HISS predicts that interstitial-type H defect near the boundary of non-crystalline Al₂O₃ on non-crystalline SiO₂ (1.5 Å into the amorphous SiO2 from interface 2, bonded to 1 O at charge +1, bonded to 1 Al at charge -1, Fermi level at the VBM of amorphous Al2O3, against H2 molecules) (remark: one site in one model; the H stays a proton, with its electrons on the stack's own atoms; not checked against measurements) has a formation energy (q = 0) of 2.11 eV. optB88-vdW//rev-vdW-DF2 gives acac adsorbed on Co/Si-terminated CoSi(100) precovered with 15.4 Si per nm² (1.56 nm² cell, acac: acetylacetonate) (remark: the same calculation in rev-vdW-DF2 missed its lab check on clean surfaces; the surface itself rearranges; an adsorbed state may be short-lived; the layer is metastable) a formation energy relative to CH₄(g), H₂O(g) and H₂(g) of 3.38 eV. RPBE//rev-vdW-DF2 predicts that SiH₂F on Si-terminated tetragonal WSi₂(112) (remark: the same calculation in rev-vdW-DF2 missed its lab check; some starts fell apart, so it may be short-lived) has a formation energy relative to HF(g), SiH₄(g) and H₂(g) of -1.52 eV. rev-vdW-DF2 predicts that SiH₃SiH₂SiH₂/C54-TiSi₂(131) (Si/Ti-terminated, axis convention a < b < c) (remark: this method missed its lab check; a bond is so stretched that an adsorbate may be little more than its pieces) has a formation energy with SiH₄(g) and H₂(g) as reference states of -2.44 eV. rev-vdW-DF2 gives the CCHCHCC/Mo(321) adsorption system (remark: this method missed its lab check) a formation energy with CH₄(g) and H₂(g) as reference states of 3.80 eV. optB88-vdW//rev-vdW-DF2 gives SiH2CH3 adsorbed on Ru/Si-terminated CsCl-type RuSi(110) (remark: the same calculation in rev-vdW-DF2 missed its lab check) a formation energy relative to CH₄(g), SiH₄(g) and H₂(g) of -1.04 eV. rev-vdW-DF2 predicts that the CH₂/Ru(10-11) adsorption system (remark: this method missed its lab check) has a formation energy with CH₄(g) and H₂(g) as reference states of 0.20 eV. DFT-r2SCAN gives a N₂ molecule at an interstitial site in amorphous InGaZnO with an In:Ga:Zn ratio of 3:1:1 (at a site beside a void where it rests at charge 0 as an N2 molecule, with N bonded to no metal, and N bonded to no metal, Fermi level at the conduction band minimum, against N2 gas) (remark: a learned potential made the glass; not checked against measurements; without dispersion; one site in one model) a defect formation energy, q = 0 of 1.15 eV. HSE06 (relaxed in HSE06) predicts that fluorine interstitial defect in amorphous In-Ga-Zn oxide of metal composition In:Ga:Zn = 1:3:2 (at a site where it rests at charge -1 as a fluoride ion, with F bonded to In at 2.24 Å, Ga at 2.26 Å, Fermi level at the conduction band minimum, against ½F2) (remark: a learned potential made the glass; not checked against measurements; one site in one model) has a defect formation energy, q = -1 of -3.47 eV. HSE06 (relaxed in HSE06) gives F-doped amorphous Ga-Zn-O (one F_O, Ga:Zn = 1:5) (at an O site originally bonded to Zn at 1.89 Å, Zn at 1.94 Å, Zn at 1.96 Å, Zn at 2.19 Å, Fermi level at the conduction band minimum, against ½F2 and ½O2) (remark: a learned potential made the glass; not checked against measurements; one site in one model; the ion has left its site, so it's more like an interstitial near a neutral vacancy) a defect formation energy, q = -1 of -0.44 eV. optB88-vdW//rev-vdW-DF2 gives AlCpI adsorbed on Al/Co-terminated CoAl(110) (remark: the same calculation in rev-vdW-DF2 missed its lab check) a formation energy (reference phases: Al(s), CH₄(g), HI(g), H₂(g)) of 1.90 eV. RPBE//rev-vdW-DF2 predicts that adsorbed P2 on Al/Rh-terminated RhAl(110) (remark: the same calculation in rev-vdW-DF2 missed its lab check; an adsorbate's atoms are at most weakly bonded to each other) has a formation energy with PH₃(g) and H₂(g) as reference states of -1.34 eV. DFT-r2SCAN gives an O vacancy near the interface of amorphous HfO2 on amorphous Al2O3 (4.2 Å into the amorphous Al2O3 from interface 2, at a site bonded to 3 Al, Fermi level at the VBM of amorphous HfO2, against O2 molecules) (remark: one site in one model; not checked against measurements) a formation energy (q = +1) of 4.17 eV and a formation energy (q = 0) of 6.52 eV. DFT-r2SCAN gives oxygen interstitial defect in amorphous In-Ga-Zn oxide of metal composition In:Ga:Zn = 5:1:6 (at a site where it rests at charge 0 as a peroxide ion, with O bonded to Ga at 1.88 Å, Zn at 1.98 Å, and O bonded to Zn at 1.98 Å, Zn at 2.01 Å, Fermi level at the conduction band minimum, against ½O2) (remark: a learned potential made the glass; not checked against measurements, and a related check on crystals missed; a single hole may be bound too weakly; one site in one model; includes a lasting rearrangement of the glass) a defect formation energy, q = -1 of 0.11 eV. DFT-r2SCAN gives interstitial F in amorphous InGaZnO4 (at a site where it rests at charge -1 as a fluoride ion, with F bonded to Zn at 2.03 Å, Zn at 2.06 Å, In at 2.23 Å, Fermi level at the conduction band minimum, against ½F2) (remark: a learned potential made the glass; not checked against measurements; one site in one model) a defect formation energy, q = -1 of -3.44 eV. r²SCAN+rVV10//rev-vdW-DF2 gives CH3NH adsorbed on Si-terminated NiSi2(111) (remark: the same calculation in rev-vdW-DF2 missed its lab check) a formation energy relative to CH₄(g), NH₃(g) and H₂(g) of 0.05 eV. r²SCAN+rVV10//rev-vdW-DF2 gives Al(CH₃) adsorbed on the mixed aluminum/scandium-terminated (111) face of Al₃Sc already covered with 9.5 carbon atoms per square nanometer (1.16 nm² cell) (remark: the same calculation in rev-vdW-DF2 missed its lab check on clean surfaces; the surface itself rearranges; the layer rearranges into a higher form than its reference, and a lower one may exist; the layer has a lower arrangement that the search missed; may include a further rebuilding of the surface) an E_f [reference phases: Al(s), CH₄(g), H₂(g)] of -0.69 eV and an adsorption energy penalty vs. the clean surface (positive = weaker binding) of -0.72 eV. rev-vdW-DF2 predicts that Cl-precovered Rh(111) (6.0 Cl per nm²) with adsorbed CHOH (1.01 nm² cell) (remark: this method missed its lab check on clean surfaces) has a formation energy relative to CH₄(g), H₂O(g) and H₂(g) of 1.31 eV and an adsorption energy penalty vs. the clean surface (positive = weaker binding) of 0.11 eV. DFT-r2SCAN predicts that an O vacancy near the interface of SiO₂ on a Si₀.₇₅Ge₀.₂₅(001) layer strained to the Si lattice (2.1 Å into the amorphous SiO2 from interface 2, at a site bonded to 2 Si, Fermi level at the VBM of Si0.75Ge0.25, against O2 molecules) (remark: one site in one model; not checked against measurements) has a formation energy (q = +2) of 9.57 eV, a formation energy (q = +1) of 8.60 eV and a formation energy (q = 0) of 6.10 eV. DD-PBE0 predicts that a +2 charged peroxide defect (self-trapped holes) in amorphous indium gallium zinc oxide (In:Ga:Zn = 1:1:2) (on atoms within a few Å of an O site at the top of the valence band, originally bonded to Zn at 1.93 Å, Zn at 1.97 Å, Zn at 1.98 Å, Zn at 2.04 Å, Fermi level at the conduction band minimum, against the perfect film) (remark: a learned potential made the glass; not checked against measurements, and a related check on crystals missed; one site in one model) has a defect formation energy, q = +2 of 4.35 eV. r²SCAN+rVV10//rev-vdW-DF2 predicts that cyclo[CCCH2CHCCCH2CH] adsorbed on Ir(111) (remark: the same calculation in rev-vdW-DF2 missed its lab check) has a formation energy with CH₄(g) and H₂(g) as reference states of 8.32 eV. r²SCAN+rVV10//rev-vdW-DF2 predicts that atomic H adsorbed on Ni/Si-terminated NiSi(111) precovered with 13.0 Si per nm² (1.16 nm² cell) (remark: the same calculation in rev-vdW-DF2 missed its lab check on clean surfaces) has a ΔE_f (vs. H₂(g)) of -0.46 eV and an adsorption energy penalty vs. the clean surface (positive = weaker binding) of 0.28 eV. HSE06 (relaxed in HSE06) gives interstitial O in non-crystalline In-Ga oxide of metal ratio In:Ga = 3:1 (at a site where it rests at charge 0 as a peroxide ion, with O bonded to Ga at 2.07 Å, In at 2.25 Å, In at 2.61 Å, and O bonded to In at 2.05 Å, In at 2.19 Å, Fermi level at the conduction band minimum, against ½O2) (remark: a learned potential made the glass; not checked against measurements, and a related check on crystals missed; one site in one model) a defect formation energy, q = 0 of 1.04 eV, a defect formation energy, q = -1 of 0.69 eV and a defect formation energy, q = -2 of 0.00 eV. RPBE//rev-vdW-DF2 predicts that AlClF adsorbed on Al/Ni-terminated NiAl(110) (remark: the same calculation in rev-vdW-DF2 missed its lab check) has a formation energy (reference phases: Al(s), HCl(g), HF(g), H₂(g)) of -3.11 eV. rev-vdW-DF2 gives adsorbed Al(CH₂CHCH₂)I on Al/Ir-terminated IrAl(110) (remark: this method missed its lab check) a formation energy (reference phases: Al(s), CH₄(g), HI(g), H₂(g)) of -0.54 eV. HISS gives Cl-doped amorphous In-Ga-O (one Cl_O, In:Ga = 1:2) (at an O site originally bonded to Ga at 1.84 Å, Ga at 1.88 Å, In at 2.17 Å, Fermi level at the conduction band minimum, against ½Cl2 and ½O2) (remark: a learned potential made the glass; not checked against measurements; one site in one model) a defect formation energy, q = +1 of 2.65 eV. r²SCAN+rVV10//rev-vdW-DF2 predicts that SiHBr adsorbed on W(110) (remark: the same calculation in rev-vdW-DF2 missed its lab check) has a formation energy relative to SiH₄(g), HBr(g) and H₂(g) of -3.19 eV. optB88-vdW//rev-vdW-DF2 gives Ta(CH₃CH(CH₂)CH₃)Br₄/Al₃Ta(110) (Al-terminated) (remark: the same calculation in rev-vdW-DF2 missed its lab check) a formation energy (reference phases: Ta(s), HBr(g), CH₄(g), H₂(g)) of -2.86 eV. RPBE//rev-vdW-DF2 gives SiH3 adsorbed on Si-terminated IrSi(011) (axes b < a < c) precovered with 3.2 (Cp) per nm² (1.57 nm² cell) (remark: the same calculation in rev-vdW-DF2 missed its lab check on clean surfaces) a formation energy with SiH₄(g) and H₂(g) as reference states of -0.73 eV. r²SCAN+rVV10//rev-vdW-DF2 predicts that adsorbed Ti(NH₃)Br on N/Ti-terminated TiN(100) (remark: the same calculation in rev-vdW-DF2 missed its lab check) has a formation energy (reference phases: Ti(s), HBr(g), NH₃(g), H₂(g)) of -2.19 eV. DFT-HSE06 gives an interstitial H atom near the interface of Al₂O₃ with GaN(0001) (3.7 Å into the amorphous Al2O3 from interface 1, the Ga face, (0001), of GaN against Al2O3, bonded to 1 O at charge +1, bonded to 2 Al at charge -1, Fermi level at the VBM of GaN, against H2 molecules) (remark: one site in one model; not checked against measurements) a formation energy (q = 0) of 2.40 eV and a formation energy (q = -1) of 3.38 eV. HSE06 (relaxed in HSE06) gives N-doped amorphous In-Zn-O (one N_O, In:Zn = 1:2) (at an O site originally bonded to Zn at 2.00 Å, In at 2.08 Å, Zn at 2.09 Å, In at 2.09 Å, Fermi level at the conduction band minimum, against ½N2 and ½O2) (remark: a learned potential made the glass; not checked against measurements, and a related check on crystals missed; one site in one model; may include the glass's own relaxation) a defect formation energy, q = +1 of 4.72 eV and a defect formation energy, q = -1 of 4.01 eV.